Calculated properties

PBEsol ΔSCF on HSE06 geometries predicts that a Si atom (bonded to 2 O at 1.64 to 1.65 Å, 1 N at 1.70 Å and 1 Si at 2.38 Å; 1.5 Å from the defect's centre; 0.4 Å into the amorphous SiO2 from the interface) at an O vacancy (charge -1; spin moment 1 μB; 0.4 Å into the amorphous SiO2 from the interface) in a stack of SiO₂/Si₃N₄ interface (remark: atoms' shifts narrowly missed their lab check; one small model of the interface; the mean of any spin-split line; the carrier is trapped on other atoms nearby; the frozen core made Si's shifts 12% too large in test molecules; includes this model's interface dipole) has a core-level shift (CLS) of Si 2p from its mean binding energy inside the pristine (defect-free) amorphous Si₃N₄ of -0.76 eV.
HSE06 (partly with r²SCAN force constants) + T-matrix gives Si on Ga's site in zinc-blende GaAs (space group F-43m) (charge +1) (remark: not checked against measurements; the defect's scattering is probably a little low; a charged defect's resonance can depend on the cell's size) a lowest resonance frequency of phonon scattering from scattering phase shifts, sharp and broad resonances alike of 3.6 THz.
hybrid DFT (HSE06) gives O interstitial defect in the vicinity of the monoclinic ZrO₂(001)/a-SiO₂ interface (2.4 Å into the monoclinic ZrO2 from interface 1, bonded to 1 O at charge +2, bonded to 1 Si + 1 Zr at charge -2) (remark: one site in one model; a metastable level; includes a wider rearrangement of the stack; the defect moves or rebonds away from this site; not converged with the cell's size; its depth differs with its charge; this method missed its lab check; includes rebonding) a ΔQ = (Σ mi ΔR_i²)^½ between charge states +2 and +1 of 25.1 amu^½ Å.
DFT (PBEsol) gives the band of the antisymmetric Si-C stretch of CH3 bonded to Si (mixed with the rock of CH3 bonded to Si; one mode per cell) at the reacting site after the step O-H* + SiMe3(NMe2) → O-SiMe3* + HNMe2 on hydroxylated α-Al₂O₃(11̄02) surface with 4.1 terminal and 4.1 bridging OH groups per nm² (1.2 nm² cell) (remark: such values missed their lab check in r2SCAN+rVV10; the product may have lower forms) a wave number (harmonic) of 668 cm⁻¹.
BEEF-vdW on rescaled rev-vdW-DF2 geometries predicts that Sc substituting for one Co atom at a depth of 0.1 Å in Co/Si-terminated CoSi(100) (Sc relaxes off the site) (remark: the same calculation in rev-vdW-DF2 missed its lab check on pure metals) has a segregation energy relative to the equivalent site 4.3 Å below the surface (negative if this site is favored) of -2.41 eV.
r²SCAN on HSE06 geometries predicts that a W substitutional on Ga in beta-Ga₂O₃ (charge 0, spin 3/2, on the Ga site with 6 O at a mean 2.00 Å, about Cs symmetry, nucleus: O with 2 Ga at 1.82 Å and 1 W at 2.07 Å, 2.07 Å from the atom with the most spin) has a ¹⁷O nuclear quadrupole coupling e²Qq/h of 5.90 MHz and a spin-up minus spin-down electron count in the atom's Voronoi cell of 0.111 electrons.
DFT (r2SCAN) gives a C substitutional on Si neighboring a Ge substitutional on Si in β-Si₃N₄ (net spin 1 μB at charge -1 and 0 μB at charge -2) (remark: such values missed their lab check) a spectral width of the emission at T = 0 K (h⁺ capture, initial q = -2) of 0.78 eV.
r²SCAN+rVV10 predicts that GaN(0001) with 5.7 × 10¹⁴ HF/cm² adsorbed on an initial termination of 75% Ga–OH and 25% Ga–H₂O (1.05 nm² cell) (remark: a rebuilt layer, which a real surface needn't reach; the polar slab has an unscreened field; the starting surface has a lower form) has a ⟨q_Bader⟩ before modification, lifted surface Ga bonded to 2 added F of 1.74 e, a mean Bader charge of lifted surface Ga bonded to 2 F from the added atoms, after modification of 2.10 e, an avg. Ga–N backbond length, pre-modification (only bonds left intact, raised surface Ga with 2 added F attached) of 1.945 Å and an average length of the intact Ga–N back bonds after surface modification (lifted surface Ga bonded to 2 added F) of 2.048 Å.
BEEF-vdW on rescaled rev-vdW-DF2 geometries gives Pt(111) covered with a layer of atomic H (10.6 H atoms/nm²) (remark: the same calculation in rev-vdW-DF2 missed its lab check on pure metals) an average adsorption energy per hydrogen atom relative to ½ H₂(g), exothermic adsorption negative of -0.23 eV.
RPBE at r²SCAN's lattice predicts that a N substitutional on O neighboring a N substitutional on O in cubic Y₂O₃ (space group Ia3̄) (charge +3, C1 symmetry) has a d(N–N) at the defect of 1.191 Å.
rev-vdW-DF2 predicts that an ordered monolayer of the sulfonic acid C10H5F17O3S (R-SO3H → RSO3* + ½ H2, R = 1H,1H,2H,2H-perfluorodecyl) on Al(111) (clean surface) (2.42 molecules per nm², 1 per cell) (remark: this kind of calculation missed its lab check) has a coating thickness t (highest atom of the surface before coating to highest atom of the monolayer, H ignored) of 11.4 Å.
hybrid DFT (HSE06) gives Al on Hf's site next to Nb on Hf's site in monoclinic HfO2 (space group P21/c) (charge +1, spin 1/2, about C1 symmetry, nucleus: Al with 6 O at 1.84 to 2.09 Å, part of the defect, 2.07 Å from the atom with the most spin) (remark: a lower, rearranged state exists; the isotropic part lacks core polarization) a ²⁷Al Fermi contact coupling A_iso of -16.4 MHz and a b(²⁷Al) = (A∥ − A_iso)/2 of 0.88 MHz.
DFT (r2SCAN) gives the O interstitial in Nb₄N₃ (space group I4/mmm) (another low site, O next to 6 Nb, 2.07 Å from the nearest ideal Nb site) an O Bader charge of -1.39 e and a Bader atomic volume of oxygen of 10.7 Å^3.
RPBE on rescaled r²SCAN geometries gives an extra F atom in amorphous WSi2 (in one cell, at the highest saddle of the easiest endless path, with nearby atoms Si 1.69, Si 2.31, Si 2.60 Å away, without zero-point energy) (remark: not checked against measurements; a most stable site has a host atom moved to another place, and a lower one may have been missed; an unconverged hop may be higher; for H in metallic glasses such barriers are mostly above the measured ones; a learned potential made the glass) an activation energy for diffusion of 2.69 eV.
HSE06 ΔSCF on r²SCAN+rVV10 geometries predicts that a Zr atom (in C6H17N3Zr; bonded to 3 N and C, and to 2 O of the surface) of the adsorbed product of the step O-Zr(NMe2)3* + O → O-Zr(NMe2)2(NMeCH2)* + OH (earlier: Zr(NMe2)4 binds at O-H and loses NMe2 as HNMe2) on α-cristobalite SiO2(101) with 4.9 single silanols per nm² (coverage 0.61 per nm²) (remark: its lab check passed, but had no case like this; its calibration, in a metal, may not carry over; the product may have lower forms; less sure for a transition metal in a compound) has a Zr 3d5/2 BE (vs. E_vac of the adsorbate-free surface, one-point calibration to experiment) of 185.96 eV.
DFT (r2SCAN) predicts that an In atom (with a share of the trapped electrons; neighbours O at 2.11, 2.12 and 2.14 Å; H at 2.25 Å; nearest metal In at 2.87 Å; 1.47 Å from the defect) at an O vacancy with one H 2.3 Å away (charge -1; as H on metal; the missing O was bonded to 3 In; the metals nearest to the vacant site are In at 1.5 Å, In at 1.9 Å, In at 2.3 Å, In at 3.1 Å and In at 3.5 Å) in amorphous InGaZnO_x (In/Ga/Zn molar ratio 10/1/1) (remark: such values missed their lab check, which had only other elements; a learned potential made the glass; it may ionize in a larger cell; metals trap two of the electrons, and in HSE06 such forms are almost never as stable as charge +1) has a ¹¹⁵In C_Q of -161 MHz and an asymmetry parameter η of the electric field gradient tensor of 0.46.
PBEsol ΔSCF on HSE06 geometries gives an O atom (bonded to 1 Al at 1.82 Å and 2 Zr at 2.09 to 2.11 Å; 2.4 Å from the defect's centre; at the interface) at an O vacancy (charge +1; spin moment 1 μB; 1.8 Å into the amorphous ZrO2 from the interface) in a stack of a-ZrO₂-coated a-Al₂O₃ (remark: atoms' shifts narrowly missed their lab check; one small model of the interface) an O 1s initial-state shift with respect to the average binding energy in the interior of the amorphous ZrO₂ without the defect of 0.42 eV and a final-state contribution to the O 1s core-level shift relative to the mean line inside defect-free amorphous ZrO₂ of 0.28 eV.
HSE06 on r²SCAN+rVV10 geometries predicts that polar orthorhombic (Pca21) Hf₀.₅Zr₀.₅O₂ with Y on 3.12% of the cation sites and P on 3.12% of the cation sites (stress-free, one quasi-random Hf15Zr15YPO64 cell, lowest unconstrained path found for polarization reversal in 32 formula units) (remark: not checked against measurements; its saddle is one of uniform reversal) has an energy barrier for polarization reversal of 27.7 meV per formula unit.
DFT (r2SCAN) predicts that PtAl2 (space group Fm-3m) (fluorite-type structure, under a constant hydrostatic pressure of 4 GPa, in tension along [111], other stresses relaxed, stress and strain counted from the hydrostatic state) (remark: past the first instability in r2SCAN) has a volume strain εV in tension at ε = 30% of 7.8 %, a volume strain εV in tension at ε = 32.5% of 9.0 %, a volume strain εV in tension at ε = 33.8% of 9.7 %, a volume strain εV in tension at ε = 35% of 10.3 %, a volume strain εV in tension at ε = 36.2% of 10.7 % and a volume strain εV in tension at ε = 37.5% of 10.7 %.
ωB97M-V/C-PCM//B3LYP-D4 predicts that NH₃-assisted hydrolysis of the Si–H bond of the silicon cluster model SiH₂(SiH₃)-H in aqueous solution (3 further explicit waters, etchant at 1 mol/L, associative path) (remark: this method missed its lab check) has a relative Gibbs energy of the pre-reactive complex (25 °C, separated reactants as zero) of 36.2 kJ/mol, a relative Gibbs energy of TS1 (Si-O bond forming and H transfer, 25 °C, separated reactants taken as zero) of 77.6 kJ/mol, a relative Gibbs energy of the intermediate adduct (25 °C, separated reactants taken as zero) of 72.6 kJ/mol, a Gibbs energy of the second transition state relative to the separated reactants (Si-N forms, Si-H breaks and H transfer, 25 °C) of 92.8 kJ/mol and a ΔGPC relative to isolated reactants (T = 25 °C) of -25.5 kJ/mol.
LAK on r²SCAN geometries predicts that an O atom (bonded to 4 In at 2.19 to 2.25 Å) in non-crystalline In-Zn oxide of metal composition In:Zn = 5:1 (defect-free, quenched sample 7) (remark: such values missed their lab check; a learned potential made the glass) has a ¹⁷O quadrupole coupling C_Q (eQV_zz/h) of 1.73 MHz.
DFT-LDA gives Mg-Hf co-doped wurtzite AlN with 16.7% Mg and 16.7% Hf on the cation sites ((0001) film at +2% biaxial strain, one quasi-random Al32Mg8Hf8N48 cell, uniform polarization reversal through the layered hexagonal structure) (remark: not checked against measurements) an energy barrier for polarization reversal of 102.4 meV per formula unit, a reaction energy of polarization switching, E_final − E_initial, without dopant rearrangement of -6.7 meV per formula unit and a switched charge density along c divided by two (Ps) of 101.1 μC cm⁻².
rev-vdW-DF2//r²SCAN+rVV10 predicts that the reaction Zr(OH)4* → Zr vacancy + Zr(OH)4(g) at a top Zr atom (originally bonded to 6 F; already out on the surface, 6.4 Å from its lattice site) on fluorinated monoclinic ZrO2(-111), with 18.0 F per nm² (in a rebuilt form of the surface, 1.33 nm² cell) (remark: not checked against measurements; a state may be metastable; the surface has many rebuilt forms, and lower ones may exist; the surface is metastable, as it has a lower form) has an etch product desorption energy of 3.29 eV.
PBE0-D3(BJ)/SMD//B3LYP-D4 gives the aqueous cleavage of the Si-O bond of Si-OH at a corner of the cube Si8O12, whose other corners bear H (a cluster model of SiO2) by water (3 further explicit waters, in pure water, an alternative to the lowest path found, associative path) (remark: this method missed its lab check) an activation free energy at 25 °C (largest rise from the reactants or any earlier minimum) of 91.8 kJ/mol.
LAK on r²SCAN geometries gives an O atom (bonded to 2 In and 1 Ga; 2.46 Å from the defect) at an O vacancy holding one H (charge -1; as H on metal; the missing O was bonded to 3 In and 1 Ga; nearest metals Ga at 2.0 Å, In at 2.3 Å, In at 2.3 Å, In at 2.4 Å and Ga at 2.8 Å) in amorphous In-Ga-Zn oxide (In:Ga:Zn = 2:3:1) (remark: such values missed their lab check; a learned potential made the glass; it may ionize in a larger cell; metals trap two of the electrons, and in HSE06 such forms are almost never as stable as charge +1; includes a lasting rearrangement of the glass; the sign means little, as η is near 1) a ¹⁷O quadrupole coupling C_Q (eQV_zz/h) of 2.00 MHz.
r²SCAN+rVV10 gives Al at the coincidence interface of Cu(111) with two sheets of 2H-MoS2 (one solute atom per 1.04 nm², matched at 19:12 surface cells, rotated by 6.6°, MoS2 strained by -0.2% and -0.2%) (remark: not checked against measurements; an idealized interface, with no sites tried inside the MoS2; includes a transfer of charge that parted faces wouldn't have) a solute segregation energy to the free MoS₂ fracture surface relative to a substitutional site in bulk Cu (negative if bound) of 2.83 eV.
binary-encounter-Bethe (BEB) theory on G0W0 levels//ωB97X-D3(BJ) gives gaseous SiF2I (name: difluoroiodosilyl radical) (remark: not checked against measurements) an electron energy E_max at peak ionization cross section of 72 eV.
vdW-DF2 predicts that TaF₅ adsorbed on TiN(111) terminated by a NH monolayer that continues the N sublattice (coverage 1.08 per nm², intact) (remark: not checked against measurements; an idealized termination; counts from the monomer, though the vapour can be largely dimers) has an adsorption energy, defined as E(adsorbate/surface) − E(surface) − E(free adsorbate) of -0.96 eV.
optB88-vdW on rev-vdW-DF2 geometries gives an ordered monolayer of the phosphonic acid C6H7O3P (R-PO(OH)2 → RPO3H* + ½ H2, R = phenyl) on bare Ir(111) (remark: this kind of calculation missed its lab check) a surface coverage that minimizes the energy per molecule (out of 3.93, 4.49 and 5.24) of 3.93 molecules/nm².
rev-vdW-DF2 predicts that the dissociative step Si₂H₆* → 2 SiH₃* on the Si-terminated Mo₃Si(110) slab precovered to 8.9 Si nm⁻² (1.35 nm² cell) (remark: this method missed its lab check on clean surfaces' barriers; it binds differently on the clean surface; the clean surface's value is doubtful) has a change in apparent activation energy relative to the clean surface, both measured from the gas phase of 1.92 eV.
G0W0@ωB97X-D3(BJ)//ωB97X-D3(BJ) gives gaseous GaCpCl2 (name: dichloro(cyclopentadienyl)gallium) (remark: not checked against measurements) an EB of occupied level 14 (numbered from the HOMO, degenerate levels grouped) of 23.0 eV, an EB of occupied level 15 (numbered from the HOMO, degenerate levels grouped) of 24.5 eV, an EB of occupied level 16 (numbered from the HOMO, degenerate levels grouped) of 27.1 eV, an EB of occupied level 17 (numbered from the HOMO, degenerate levels grouped) of 27.2 eV, an EB of occupied level 18 (numbered from the HOMO, degenerate levels grouped) of 27.3 eV and an EB of occupied level 19 (numbered from the HOMO, degenerate levels grouped) of 27.6 eV.
DFT (r2SCAN) predicts that C diffusion along the (11-22)[1-100] symmetric tilt grain boundary in hcp Ru (remark: this method missed its lab check) has a segregation energy from the energetically most favorable site in bulk ruthenium (negative if exothermic) of -0.87 eV.